DFT results

Crystal; Space group; Case; Functional; Remark; Result
a 3-atom Nb cluster on Ru(0001); -; lowest form found, unreacted with the surface; r2SCAN+rVV10; this method missed its lab check; "average adatom–adatom binding energy per atom of the cluster, isolated-adatom reference (positive = attractive) -0.10 eV; E_detach (one atom to an isolated adatom) -0.10 eV; excess energy per atom relative to the bulk metal 0.00 eV; average energy per atom needed to remove all atoms of the cluster from the surface to vacuum as free atoms 6.76 eV"
amorphous HfO2 with 6.7 OH per nm²; -; "reaction PH2(tBu) → C4H10P* + H* (by P-H scission, with the H going to the surface's O; PH2(tBu) = (tert-butyl)phosphine), 1.19 nm² cell"; ωB97M-V//r2SCAN+rVV10; "r2SCAN+rVV10 missed its lab check on barriers; one patch of a glass that a learned potential made; other bonds change too"; "activation energy E_a referenced to the adsorbed state 1.29 eV; ΔE_TS (vs. separated reactants) 0.22 eV"
O vacancy near the interface, SiO2 on Si3N4; -; 0.4 Å from interface 1 in a-SiO2, coordinated by 2 Si; HSE06; "one site in one model; a metastable level; not converged with the cell's size; this method missed its lab check; includes rebonding"; "optical (vertical) transition level ε_opt(+2→+1) with respect to the valence band maximum of amorphous Si3N4 3.20 eV; E(q = +1, geometry of q = +2) − E(q = +1, relaxed geometry) 3.01 eV; configuration-coordinate difference ΔQ between the +2 and +1 charge states 10.6 amu^½ Å"
gas-phase reaction e + GaH3(CO) → GaH3⁺ + CO + 2e (dissociative ionization, cation as a weakly bound fragment complex); -; -; r2SCAN-D4//ωB97X-D3(BJ); not checked against measurements; 0 K thermochemical threshold energy 10.56 eV
gas-phase dissociative electron attachment e⁻ + Mo(O)MeCl → MoMeCl⁻ + O; -; -; B2GP-PLYP-D3(BJ)//ωB97X-D3(BJ); not checked against measurements; 0 K thermochemical threshold energy 5.40 eV
MoSi2; #139; Ru_Si defect; PBEsol on r2SCAN geometries; "not checked against measurements; may not be converged with the cell's size"; solution energy of Ru relative to bulk Ru and bulk Si 3.62 eV
ruthenium interstitial in amorphous HfSiO4; -; charge state q = 0, lowest-energy site per supercell, averaged over supercells; r²SCAN; a learned potential made the glass; "QTAIM charge of Ru 0.29 e; total spin magnetic moment 1.3 μ_B"
amorphous SiO2 with 4.1 OH per nm²; -; reaction O-H* + SiH2I2 → O-SiHI2* + H2 (first ligand exchange), 1.45 nm² cell; HSE06-D3(BJ)//r2SCAN+rVV10 with a ωB97M-V cluster correction; "not checked against measurements; one patch of a glass that a learned potential made"; "adsorption energy E_ads of the reactant (negative = exothermic) -0.94 eV; energy of reaction ΔE_r (reactants and products both separated) -1.30 eV; pre-desorption reaction energy E_rxn (vs. separated reactants) -1.39 eV; energy required to desorb the gaseous product 0.09 eV"
interstitial H in a non-crystalline In-Ga-Zn mixed oxide (In:Ga:Zn = 1:1:2 by moles of metal); -; S8 (162-atom structural model); HSE06 + transition-state theory with r2SCAN prefactors; "a learned potential made the glass; the activation energy is too high, to judge by measurements"; "lg(D / cm² s⁻¹) at 100 °C, Fermi level at E_C, with trapping at charge -1 -16.3; lg(D / cm² s⁻¹) at 200 °C, Fermi level at E_C, with trapping at charge -1 -13.2; lg(D / cm² s⁻¹) at 300 °C, Fermi level at E_C, with trapping at charge -1 -11.3; lg(D / cm² s⁻¹) at 400 °C, Fermi level at E_C, with trapping at charge -1 -9.9"
HfZrO4; #7; N_i defect, polar orthorhombic phase, Hf and Zr in alternate (001) planes, charge -2, spin 1/2, about C1 symmetry, nucleus: Zr with 7 O at 2.08 to 2.49 Å and 1 N at 2.27 Å, 2.27 Å from the atom with the most spin; HSE06; this charge is never the stable one; "quadrupole interaction constant eQV_zz/h for zirconium-91 -30.8 MHz; quadrupole asymmetry parameter 0.72; net unpaired spin inside the atomic Voronoi polyhedron 0.001 electrons; site-projected net spin of s character (PAW sphere) -0.001 electrons; d-orbital spin population in the atom's PAW sphere 0.001 electrons"
clean (110) surface of tungsten; -; "reaction C4H10O3P* + H2O → BuPO3H2 + OH* at a full inhibitor layer of butylphosphonic acid (bound by BuPO3H2 → PC4H10O3* + ½ H2; 5.4 per nm²), 1.48 nm² supercell, gas pressure 10 Pa"; transition-state theory on optB88-vdW//r2SCAN+rVV10; r2SCAN+rVV10 missed its lab check on layers' densities and losses; "Arrhenius activation energy at 250 °C, relative to the adsorbed state 1.06 eV; log10 k_fwd (k_fwd in s⁻¹, adsorbed reactant) at 250 °C 3.0; log10 of the reaction probability at 250 °C -13.7"
dissociation of adsorbed Ti(NH3)F into adsorbed Ti(NH3) and F on the N/Ti-terminated TiN(100) surface; -; -; optB88-vdW//rev-vdW-DF2; "the same calculation in rev-vdW-DF2 missed its lab check; the top lies below the separated reactants or products"; E_a from the adsorbed reactant 0.78 eV
aqueous-phase scission of the silicon–nitrogen bond in Si(OH)3-NHBH2 (a molecular model for SiBN) by the OH⁻ ion; -; 3 added explicit waters, c(etchant) = 1 mol/L, along the associative path; LC-ωPBE-D3(BJ)/SMD//B3LYP-D4; "this method missed its lab check; ωB97M-V's Si-N barriers are far below those from measured etch rates"; "ΔG‡(25 °C, largest rise from reactants or any earlier minimum) 79.5 kJ/mol; log10 of the pseudo-first-order Eyring rate constant per bond in s⁻¹ at 25 °C and 1 mol/L etchant -1.1"
GaN; -; (Sn_Ga–V_Ga) defect complex, μ_tot(q = 0) = 2 μB, μ_tot(q = -1) = 1 μB; r²SCAN; -; "configuration-coordinate difference ΔQ between the q = 0 and q = -1 equilibrium geometries 1.45 amu^½ Å; maximum atomic displacement between charge states 0 and -1 0.09 angstrom"
In2O3 (amorphous); -; "O atom (neighbours In at 2.10 Å (which has 5 O), In at 2.11 Å (6 O), In at 2.13 Å (5 O); 2.68 Å from the defect) at interstitial H (charge -1; as H on metal; nearest metals In at 1.8 Å, In at 2.0 Å, In at 2.5 Å, In at 3.3 Å and In at 3.7 Å)"; LAK ΔSCF on r2SCAN geometries; "not checked against measurements; a learned potential made the glass; usually not the lowest form at this charge; without the cell's charged background, about 0.2 eV higher per unit of positive charge"; O 1s XPS binding energy shift vs. the mean over O atoms in the defect-free film -0.52 eV
Au adatom on a free-standing 1H-MoSe2 monolayer with two neighbouring V_Se2 column vacancies, top and bottom Se missing in each; -; as adsorbed, periodic sheet model with 77 atoms; HSE06+rVV10 on r2SCAN+rVV10 geometries; -; "E_HOMO − E_vac (atom side) -5.64 eV; LUMO level, with the atom-side vacuum level as zero -4.82 eV"
SiH on CsCl-type RuSi(110) with mixed Ru/Si termination; -; in-plane cell area 0.97 nm²; optB88-vdW//rev-vdW-DF2; "not checked against measurements; the surface itself rearranges"; "mean energy of formation per adsorbate from SiH4(g) and H2(g) at 6.2 per nm² -0.60 eV; mean energy of formation per adsorbate from SiH4(g) and H2(g) at 10.3 per nm² -0.38 eV; mean energy of formation per adsorbate from SiH4(g) and H2(g) at 12.3 per nm² -0.25 eV; mean energy of formation per adsorbate from SiH4(g) and H2(g) at 14.4 per nm² -0.16 eV; mean energy of formation per adsorbate from SiH4(g) and H2(g) at 16.5 per nm² 0.02 eV"
α-Al2O3; -; Fe_Al defect, charge +2, spin 3/2, about C3 symmetry, nucleus: O with 4 Al at 1.84 to 2.00 Å, 3.48 Å from the atom with the most spin, mean of 3 alike; HSE06; -; "isotropic part of the ¹⁷O hyperfine tensor -0.68 MHz; uniaxial hyperfine constant b of the oxygen-17 nucleus (A∥ = a + 2b) -0.65 MHz; ¹⁷O NQCC 2.22 MHz; quadrupole asymmetry parameter 0.59; net unpaired spin inside the atomic Voronoi polyhedron 0.006 electrons; p contribution to the site's PAW-sphere spin magnetisation 0.006 electrons"
unsupported w-AlN(10-10) film (P6_3mc, 5 cation layers); -; clean slab; HSE06 on r2SCAN+rVV10 geometries; "not checked against measurements; the k-mesh can miss a band edge"; electron affinity (EA) based on the bulk conduction band edge, averaged over the top and bottom surfaces 1.21 eV
AlN (wurtzite), Mg content 16.7% and Ti content 16.7% of cation sites; -; zero external stress, random alloy modelled by one Al32Mg8Ti8N48 SQS; r2SCAN+rVV10; -; "ECN of Al 3.9; average length of bonds to Al 1.894 angstrom; ECN of Mg 3.9; average length of bonds to Mg 2.049 angstrom; ECN of Ti 3.9; average length of bonds to Ti 1.919 angstrom"
dissociation of adsorbed Al(C2H5)3Cl into adsorbed Al(C2H5)3 and Cl on the Al/Co-terminated CoAl(110) surface; -; -; rev-vdW-DF2; this method puts whole depositions too far uphill; reaction energy for separately adsorbed reactants and products -0.39 eV
HBr-adsorbed anatase TiO2(101) (2.6 HBr/nm², initially bare); -; surface area of 1.16 nm² per cell; r2SCAN+rVV10; from a provisional projection; "bond-averaged H-O ICOHP for added H atoms with O coordination number 1 -9.16 eV; mean BO(H–O) by ICOBI, added H bonded to 1 O 0.75"
Nb3Te4; P63/m; r2SCAN structure; HSE06 + Boltzmann transport with a constant mean free path; "not checked against measurements; without dispersion, so weakly bound layers or chains may lie too far apart"; "orbital contribution to the transverse MR ratio (3-axis avg., B·λ = 100 T·nm) 2.1 %; orbital contribution to the transverse MR ratio (3-axis avg., B·λ = 1000 T·nm) 88 %; longitudinal orbital MR ratio [ρ(B) − ρ(0)]/ρ(0) at Bℓ = 100 T nm, three-axis mean 1.3 %; longitudinal orbital MR ratio [ρ(B) − ρ(0)]/ρ(0) at Bℓ = 1000 T nm, three-axis mean 44 %"
Si; #227; sheared along [110] on (001), cell otherwise free to relax; RPBE; -; "true shear stress at a shear strain of 1.4% 1.04 GPa; true shear stress at a shear strain of 3.5% 2.59 GPa; true shear stress at a shear strain of 7% 5.15 GPa; true shear stress at a shear strain of 10.5% 7.56 GPa; true shear stress at a shear strain of 14% 9.79 GPa; true shear stress at a shear strain of 17.5% 11.6 GPa"
cubic diamond (C); -; La_C defect, q = +1, n_def = 1 × 10²⁰ cm⁻³, no scattering by free carriers; HSE06 (partly with r2SCAN force constants) + T-matrix and Boltzmann transport; "the same calculation in r2SCAN missed its lab check on dopants that give free carriers; from a small supercell, whose images affect the defect strongly"; "average phonon-defect scattering rate at 4 THz 19 ns⁻¹; average phonon-defect scattering rate at 6 THz 470 ns⁻¹; average phonon-defect scattering rate at 8 THz 360 ns⁻¹; average phonon-defect scattering rate at 12 THz 76 ns⁻¹; average phonon-defect scattering rate at 16 THz 140 ns⁻¹; average phonon-defect scattering rate at 24 THz 170 ns⁻¹"
NbH2_ads → NbH_ads + H_ads on silicon-terminated NbSi2(10-12); -; -; harmonic transition-state theory on optB88-vdW//rev-vdW-DF2; "the same calculation in rev-vdW-DF2 missed its lab check on barriers; the surface itself rearranges"; "lg(k_fwd/s⁻¹) at 200 °C 8.5; lg(k_fwd/s⁻¹) at 300 °C 9.3; lg(k_fwd/s⁻¹) at 400 °C 9.9; log10 of the reverse rate constant in s⁻¹ at 300 °C, per site at unit coverages 9.8"
the gas-phase ion-pair formation e⁻ + MoO2Cl(OEt) → MoO2Cl⁻ + OEt⁺ (rearranged) + e⁻; -; -; B2GP-PLYP-D3(BJ)//ωB97X-D3(BJ); "not checked against measurements; a ground state's spin is unsure"; 0 K thermochemical threshold energy 8.40 eV
gaseous RhHCl2; -; -; PBE0-D3(BJ); a ground state's spin is unsure; "dipole moment 0.28 D; E_HOMO -7.97 eV; calculated HOMO–LUMO gap 2.96 eV; vibrational zero-point energy 22.3 kJ/mol; S°(298 K) 316 J/(mol K); harmonic wavenumber of the strongest infrared band 437 cm^-1"
the reaction cyclo[CCCHCHCH]* → CCHCHCHC* on Al-terminated Al3Ti(110); -; -; rev-vdW-DF2; this method missed its lab check; E_a from the adsorbed reactant 0.56 eV
gaseous Si2⁻; -; doublet, anion of: disilicon; ωB97X-D3(BJ); -; Si–Si distance 2.143 angstrom
the asymmetric 39° grain boundary (2 -1 2)/(3 -7 14) in C11b WSi2; -; -; r²SCAN; "not checked against measurements; a lower structure may exist"; grain-boundary energy γ_GB 2.41 J/m2
the transition state in the aqueous cleavage of the Si-O bond of Si(CH3)3-OSiH3 (a cluster model of a low-k organosilicate) by HCl; -; "3 further explicit waters, etchant at 1 mol/L, its parts already together, direct path with no adduct; at this point: Si-Cl forms, Si-O breaks and 2 H transfers"; ωB97M-V/SMD//B3LYP-D4; -; "Wiberg bond index of the Si–O bond to the leaving group 0.34; IAO charge on the central Si atom 1.42 e; charge of the departing O atom in the intrinsic atomic orbital basis -0.85 e; Si-Cl WBO (bond being formed) 0.36"